An O atom (bonded to 2 Ga; to 1 In and 2 Ga without the defect; 1.55 Å from the defect) at interstitial H (charge -1; as a hydroxyl; nearest metals Ga at 2.3 Å, Zn at 2.5 Å, Ga at 2.7 Å, Ga at 2.8 Å and Zn at 3.0 Å) in a-InGaZnO$_4$ at a low density of 4.75 g/cm³ was studied in HSE06 on r2SCAN geometries (remark: such values missed their lab check; a learned potential made the glass; it may ionize in a larger cell; metals trap two of the electrons, and in HSE06 such forms are almost never as stable as charge +1; includes a lasting rearrangement of the glass), where its C_Q (e²qQ/h) of ¹⁷O equals -5.30 MHz.